Computed values

Q: What does r2SCAN+rVV10 give for the reaction Ru(EtCp)2 → C14H17Ru* + H* (by C-H scission; Ru(EtCp)2 = bis(ethylcyclopentadienyl)ruthenium) at a full inhibitor layer of thiophene (bound by thiophene → C4H3S* + ½ H2; 4.7 per nm²) on bare copper(111) (1.48 nm² cell) (remark: an unconfirmed saddle; the inhibitors move aside, over an unknown barrier)?
A: The r‡(C–H) for the reacting atoms is 1.87 Å, the r‡(H–Cu) for the reacting atoms is 1.61 Å and the r‡(C–Cu) for the reacting atoms is 2.22 Å.

Q: What does r2SCAN+rVV10 give for the reaction Hf(NMe2)4 → C8H23HfN4* + H* (by C-H scission; Hf(NMe2)4 = tetrakis(dimethylamido)hafnium) at a full inhibitor layer of (dimethylamino)dimethyl(octyl)silane (bound by SiMe2(nOct)(NMe2) → SiC11H26N* + CH3*; 1.3 per nm²), less one molecule per cell, on bare tungsten(110) (1.48 nm² cell)?
A: The r‡(C–H) for the reacting atoms is 1.54 Å, the r‡(H–W) for the reacting atoms is 2.16 Å and the r‡(C–W) for the reacting atoms is 2.52 Å.

Q: What does r2SCAN+rVV10 give for the reaction HfCp2Me2 → C12H15Hf* + H* (by C-H scission; HfCp2Me2 = bis(cyclopentadienyl)dimethylhafnium) at a full inhibitor layer of (dimethylamino)trimethylsilane (bound by SiMe3(NMe2) → SiC5H14N* + ½ H2; 1.9 per nm²), less one molecule per cell, on bare ruthenium(0001) (1.57 nm² cell) (remark: an unconfirmed saddle; the inhibitors move aside, over an unknown barrier)?
A: The r‡(C–H) for the reacting atoms is 1.41 Å, the r‡(H–Ru) for the reacting atoms is 1.69 Å and the r‡(C–Ru) for the reacting atoms is 2.09 Å.